Simulation summary

| crystal | case | functional | mean Born effective charge of Ga (perpendicular to c) [e] | mean Born effective charge of Ga (along c) [e] | mean Born effective charge of Sc (perpendicular to c) [e] | mean Born effective charge of Sc (along c) [e] | mean Born effective charge of N (perpendicular to c) [e] | mean Born effective charge of N (along c) [e] |
|---|---|---|---|---|---|---|---|---|
| wurtzite Ga0.75Sc0.25N with O on 12.5% of the anion sites and compensating vacancies on 4.17% of the cation sites | stress-free, one quasi-random Ga34Sc12N42O6 cell | r2SCAN+rVV10 | 2.69 | 2.78 | 3.08 | 3.20 | -2.74 | -2.75 |